First-principles data

formula  symmetry  system  functional  remark  result
GaP  F-43m  interstitial O at the P core of the Lomer edge dislocation, Burgers vector 1/2⟨110⟩, line along ⟨110⟩, glide plane (001), core structure: 5/7 ring, one defect per 15.4 Å of line  dielectric-dependent r2SCAN hybrid on r2SCAN geometries  the same calculation in r2SCAN missed its lab check in Si; the crystal between the cell's cores is strongly sheared  binding energy to the dislocation in charge state 0 (positive = attractive) 1.38 eV
methylated amorphous SiO2 (a model of SiOCH), with 2.8 Si-CH3 and 1.4 OH per nm²  -  reaction O-H* + RuCpEt(CO)2 → O-RuEt(CO)2* + CpH (RuCpEt(CO)2 = dicarbonyl(cyclopentadienyl)(ethyl)ruthenium) at a full inhibitor layer of acetic acid (bound by AcOH + OH* → C2H3O2* + H2O; 0.7 per nm²), 1.45 nm² cell, gas at 10 Pa  transition-state theory on optB88-vdW//r2SCAN+rVV10  not checked against measurements; one patch of a glass that a learned potential made; the slab may have a lower form; with estimated vibrations  Arrhenius activation energy of the reaction from the adsorbed state at 250 °C 1.50 eV; decadic logarithm of the rate coefficient in s⁻¹ for reaction out of the adsorbed state at 250 °C -2.1; log k_b (base 10, backward reaction, s⁻¹) at 250 °C 10.6; E_a for desorption of the gaseous product (Arrhenius, 250 °C) 0.98 eV; lg(k_des/s⁻¹) for gaseous product desorption, T = 250 °C 8.0; log10 of the reactive sticking probability at 250 °C -16.5
wurtzite Al0.75Sc0.25N with Zn on 2.08% of the cation sites and O on 2.08% of the anion sites  -  0 GPa, Al35Sc12ZnN47O quasirandom supercell, single configuration  r2SCAN+rVV10  not checked against measurements  lattice constant a 3.219 Å; c-axis lattice parameter 5.013 Å
gaseous Rh(tfac)3  -  tfac: trifluoroacetylacetonato  ωB97M-V//PBE0-D3(BJ)  -  ground-state spin multiplicity 1
Langmuir–Hinshelwood step cyclo[CCH(O)CH2CH2CCHCH2CH](a) + O(a) → cyclo[CCH(O)CH2CH2CCHCHCH](a) + OH(a) over Rh(111)  -  -  harmonic transition-state theory on optB88-vdW//rev-vdW-DF2  the same calculation in rev-vdW-DF2 missed its lab check on barriers  log10 of the forward rate coefficient in s⁻¹ per surface site at 200 °C, for unit coverages of the reactants 0.0; log10 of the forward rate coefficient in s⁻¹ per surface site at 300 °C, for unit coverages of the reactants 2.3; log10 of the forward rate coefficient in s⁻¹ per surface site at 400 °C, for unit coverages of the reactants 4.0; log10 of the reverse rate constant in s⁻¹ at 300 °C, per site at unit coverages -1.2
tetragonal (P42/nmc) HfO2 with Sn on 18.8% of the cation sites  -  stress-free, one quasi-random Hf26Sn6O64 cell  GGA-PBEsol  not checked against measurements; the tetragonal cell is distorted, and is tetragonal only on average  min(a_pc, b_pc, c_pc) 5.057 Å; intermediate-length cell edge in the pseudocubic setting 5.073 Å; longest pseudocubic axis 5.236 Å
reaction Ti(CH3CH(CH2)CH3)Br3* + H* → TiBr3* + CH3CH(CH3)CH3* on Al-terminated γ-TiAl(110)  -  -  r2SCAN+rVV10//rev-vdW-DF2  the same calculation in rev-vdW-DF2 missed its lab check; a much lower path may exist; the slab's lower magnetic state isn't used  barrier height from the separately adsorbed reactants 1.34 eV
wurtzite GaN with Be on 25% of the cation sites and Hf on 25% of the cation sites  -  stress-free, one quasi-random Ga24Be12Hf12N48 cell  HSE  not checked against measurements  κ_⊥ (static, perpendicular to c, fixed strain) 12.06; static dielectric constant along c at fixed strain 18.13
sublimation Y2(C4H14NSi2)6(s) → Y2(C4H14NSi2)6(g) (C4H14NSi2 has SMILES C[SiH](C)[N-][SiH](C)C)  -  molecular crystal, SG P-1, 2 f.u./primitive cell  rev-vdW-DF2  this method missed its lab check on differences between like compounds; probably too high, as the crystal has no thermal expansion or disorder  entropy of sublimation at 298 K and 1 bar 289 J/(mol K)
gas-phase dissociative electron attachment e⁻ + InH(NEt2) → In(NEt2) + H⁻  -  -  r2SCAN-D4//ωB97X-D3(BJ)  not checked against measurements  thermodynamic threshold energy at 0 K 0.45 eV
cobalt disilicide  #225  free-standing (100) nanofilm (thickness 0.71 nm), thickness 5 atomic layers, two Si-terminated surfaces, plus an ordered top-side N adlayer, areal density 7.1 at./nm², T = 300 K, I ∥ [011]  r²SCAN  not checked against measurements  conductance per unit width in the ballistic limit 4.66 G₀/nm; specific ballistic conductance G_b/A 0.510 ×10¹⁵ S/m²; ballistic conductance per unit area normalised by its bulk value 0.638; σ/σ_bulk (same constant τ) 0.505; ballistic conductance ratio G/G_clean (same crystallographic direction) 0.650
Ir adatom on Co(0001)  -  -  RPBE  -  shortest adatom–Co bond length at the saddle point of the hop with the lowest activation energy 2.32 Å; h_TS of the easiest hop (zero at the clean surface's outermost atom) 1.82 Å; net atomic charge from Bader analysis at the saddle of the easiest hop -0.47 e; abs(m_s) of the adatom from Hirshfeld partitioning, saddle point of the lowest-barrier hop 1.45 μ_B